Formula	Case	Theory	Remark	Ru 3d5/2 core-level binding energy relative to E<sub>F</sub> (calibrated against one experimental peak) [eV]	Ru 3d5/2 relative binding energy (substrate line set to zero) [eV]
(2×2)-O_hcp/Ru(0001) at θ_O = 0.25	surface Ru atom (bonded to 9 Ru, and to Br of the adsorbate; 1.2 Å below the adsorbate-free surface's top heavy atom; one of 2 alike) beside intact adsorbed HfBr4, θ = 0.99 nm⁻²	PBEsol ΔSCF on r2SCAN+rVV10 geometries	its lab check passed, but had no case like this; partly dissociated, with a bond stretched by over 18%; a bond of the surface opens	279.63	-0.37